We ran r²SCAN+rVV10 on orthorhombic tin monoxide (Cmce, orthorhombic) and found that its electron density-of-states effective mass is 0.91 mₑ, its effective electron mass m_n* in the direction of lowest mass is 0.26 mₑ, its m*_e along the heaviest axis is 0.55 mₑ, its CB to CB+1 separation ΔE at the CBM k-point is 1.26 eV, its hole density-of-states effective mass is 1.39 mₑ and its minimum eigenvalue of the hole effective-mass tensor is 0.33 mₑ.
We ran DFT (r2SCAN) on tetragonal Au1 P1 S4 Zn1 (I-4, tetragonal) (temperature: 300, doping: 19) and found that its transport effective mass at a hole density of 10¹⁹ cm⁻³ and 300 K is 1.42 mₑ, its Fermi surface complexity factor at a hole concentration of 10¹⁹ cm⁻³ and 300 K is 3.3 and its doping-optimized p-type power factor along the most favorable axis at 300 K for a 10 fs scattering time is 20.2 μW/(cm K²).
We ran r²SCAN with spin-orbit coupling on tetragonal B1 Li1 Te2 (I-42d, tetragonal) and found that its r²SCAN spin-splitting energy ΔE at the VBM is 42 meV, its Rashba parameter at the VBM (r2SCAN) is 0.66 eV Å, its proportion of spin along one axis at the top of the valence band (r2SCAN meta-GGA) is 50 %, its overall proportion of VBM spin polarization along one axis from r2SCAN is 50 % and its CBM spin splitting (r2SCAN) is 0.000 meV.
When HCl (P-6c2) is calculated with r²SCAN+D4, the formation enthalpy is -0.60 eV per atom.